reaction H2O2* → 2 OH* on Rh(111) precovered with 2.5 Me-amd per nm², 1.57 nm² cell, Me-amd: N,N'-dimethylacetamidinate / r2SCAN+rVV10//rev-vdW-DF2 (remark: the same calculation in rev-vdW-DF2 missed its lab check on clean surfaces' barriers; the slab's lower magnetic state isn't used) / transition-state energy relative to the adsorbed reactant 0.06 eV / reverse barrier height, Eb,rev, from products at infinite separation on the surface 3.11 eV
formation of N(CH3)2* and NH2* from (CH3)2NNH2* on ruthenium (0001) precovered with CH3 at an areal density of 5.9 × 10¹⁴ cm⁻², A = 1.02 nm² / optB88-vdW//rev-vdW-DF2 (remark: the same calculation in rev-vdW-DF2 missed its lab check on clean surfaces' barriers) / transition-state energy relative to the adsorbed reactant 0.42 eV / coverage-induced shift of the transition-state energy from its clean-surface value, both relative to the gas phase 0.79 eV
Ir(hfac)(CO)2* → Ir(CF3C(O)CC(CF3)O)(CO)2* + H* on Ir(211) + 2.2 B/nm², 1.82 nm² cell, hfac: hexafluoroacetylacetonate / RPBE//rev-vdW-DF2 / transition-state energy relative to the adsorbed reactant 2.01 eV / apparent activation barrier, referenced to the gas-phase reactant 0.39 eV
the reaction WO2Cl2* → WO2Cl* + Cl* on Si-terminated tetragonal WSi2(112) precovered with 7.2 H per nm², 1.24 nm² cell / r2SCAN+rVV10//rev-vdW-DF2 (remark: the same calculation in rev-vdW-DF2 missed its lab check on clean surfaces' barriers; the layer rearranges into a higher form than its reference, and a lower one may exist; the saddle has no imaginary mode on a rigid slab) / transition-state energy relative to the adsorbed reactant 0.81 eV
surface reaction CH3C(CH)CH2* → CH3C(CH)CH* + H* over θ-CuAl2(101) (Al/Cu termination) / rev-vdW-DF2 (remark: this method missed its lab check; the surface itself rearranges) / transition-state energy relative to the adsorbed reactant 1.30 eV
the reaction Hf(NH2)I3* → Hf(HI)(NH)I2* on Hf/N-terminated HfN(100) / optB88-vdW//rev-vdW-DF2 (remark: the same calculation in rev-vdW-DF2 missed its lab check) / transition-state energy relative to the adsorbed reactant 2.82 eV
reaction Al(iPr-amd)Cl* → Al(iPr-amd)* + Cl* on Al-terminated NiAl(100), iPr-amd: N,N'-diisopropylacetamidinate / optB88-vdW//rev-vdW-DF2 (remark: the same calculation in rev-vdW-DF2 missed its lab check) / transition-state energy relative to the adsorbed reactant 0.74 eV
the reaction SiH2I2* → SiH2I* + I* on Si-terminated tetragonal MoSi2(112) precovered with 4.0 PF3 per nm², 1.24 nm² cell / RPBE//rev-vdW-DF2 (remark: the surface itself rearranges; the layer rearranges into a lower form than its reference; an adsorbed state may be short-lived; the layer has a lower arrangement that the search missed; counts from the reactant's rearranged layer; the top may be too high, as its layer is in a higher form than the reactant's; the search may have missed a lower arrangement of the layer; only an estimate, as no saddle converged; the reactant is unbound in this method, so this means little) / transition-state energy relative to the adsorbed reactant 0.93 eV
C2H6* → C2H5* + H* on η2-CuAl(001) (Al/Cu-terminated, axis convention b < c < a) / optB88-vdW//rev-vdW-DF2 (remark: the same calculation in rev-vdW-DF2 missed its lab check) / transition-state energy relative to the adsorbed reactant 1.36 eV / apparent activation barrier, referenced to the gas-phase reactant 1.08 eV
the reaction SiClI2* → SiClI* + I* on Ni/Si-terminated NiSi(010) (axes b < a < c) / rev-vdW-DF2 (remark: this method missed its lab check; the barrier may be too low, as DFT didn't follow the whole path) / transition-state energy relative to the adsorbed reactant 0.05 eV
reaction Ta(CH3C(CH2)(CH3)N)(N(CH3)2)3* → Ta(N(CH3)2)3* + CH3C(CH2)(CH3)N* on N-terminated ε-TaN(10-11) / rev-vdW-DF2 (remark: this method missed its lab check) / transition-state energy relative to the adsorbed reactant 1.50 eV
decomposition of adsorbed SiClN(CH3)2 to adsorbed SiN(CH3)2 and adsorbed Cl on silicon-terminated HfSi(210) (indexed with b < c < a) / r2SCAN+rVV10//rev-vdW-DF2 (remark: the same calculation in rev-vdW-DF2 missed its lab check) / transition-state energy relative to the adsorbed reactant 0.20 eV
formation of iPr-amd* and SiH3* from SiH3N(C(CH3)(NCH(CH3)2))(CH(CH3)2)* on the CoSi2(111) surface terminated by Si atoms, iPr-amd: N,N'-diisopropylacetamidinate / optB88-vdW//rev-vdW-DF2 (remark: the same calculation in rev-vdW-DF2 missed its lab check; a lower, chelated state may have been missed) / transition-state energy relative to the adsorbed reactant 0.79 eV
the reaction PtF5* → PtF4* + F* on Pt(111) / rev-vdW-DF2 (remark: this method missed its lab check) / transition-state energy relative to the adsorbed reactant 0.52 eV
Mo(N(CH3)2)4* → Mo(CH3NCH2)(N(CH3)2)3* + H* on Mo(321) with 10.8 NH nm⁻² preadsorbed, A = 1.67 nm² / rev-vdW-DF2 (remark: this method missed its lab check on clean surfaces' barriers) / transition-state energy relative to the adsorbed reactant 0.84 eV / apparent activation barrier, referenced to the gas-phase reactant 0.17 eV
reaction SiH3N(CH3)2* → N(CH3)2* + SiH3* on Si-terminated PtSi(011) (axes b < a < c) precovered with 15.8 Si per nm², A = 1.58 nm² / rev-vdW-DF2 (remark: this method missed its lab check on clean surfaces' barriers; the surface itself rearranges; the search may have missed a lower arrangement of the layer; DFT didn't follow the whole path) / transition-state energy relative to the adsorbed reactant 0.26 eV / apparent activation barrier, referenced to the gas-phase reactant -0.77 eV / coverage-induced shift of the transition-state energy from its clean-surface value, both relative to the gas phase 0.16 eV
reaction Ni(CH2CHCH2)(Cp)* → Ni(CH2CHCH2)* + (Cp)* on Si-terminated NiSi2(111) precovered with 15.6 Ni per nm², A = 1.15 nm² / optB88-vdW//rev-vdW-DF2 (remark: the same calculation in rev-vdW-DF2 missed its lab check on clean surfaces' barriers; close to its periodic image, so may depend on the cell's size) / transition-state energy relative to the adsorbed reactant 0.06 eV / apparent activation barrier, referenced to the gas-phase reactant -2.24 eV
the reaction Al(N(CH3)2)Br* → AlBr* + N(CH3)2* on Al-terminated D023-ZrAl3(110) / RPBE//rev-vdW-DF2 / transition-state energy relative to the adsorbed reactant 0.79 eV
the reaction Ru(Me-amd)2(CO)2* → Ru(Me-amd)(CO)2* + Me-amd* on Al-terminated RuAl(100) precovered with 13.6 H per nm², 1.61 nm² cell, Me-amd: N,N'-dimethylacetamidinate / r2SCAN+rVV10//rev-vdW-DF2 (remark: the same calculation in rev-vdW-DF2 missed its lab check on clean surfaces' barriers; the barrier may be far too high, as the path may not begin at the reactant's lowest pose; DFT didn't follow the whole path) / transition-state energy relative to the adsorbed reactant 1.19 eV
reaction Ni(CH2CHCH)* → Ni* + CH2CHCH* on Ni-terminated δ-Ni2Si(100) (axes b < a < c) precovered with 8.6 SiCl per nm², A = 1.05 nm² / r2SCAN+rVV10//rev-vdW-DF2 (remark: the same calculation in rev-vdW-DF2 missed its lab check on clean surfaces' barriers; the layer rearranges into a higher form than its reference, and a lower one may exist; the layer has a lower arrangement that the search missed; the barrier may be far too high, as the path may not begin at the reactant's lowest pose; the saddle has no imaginary mode on a rigid slab) / transition-state energy relative to the adsorbed reactant 2.09 eV